Formula	Symmetry	System	Method	Remark	Theoretical minimum direct band gap [eV]
PbS₃	No. 11	at 1.5 GPa	r2SCANh	doubtful	0.583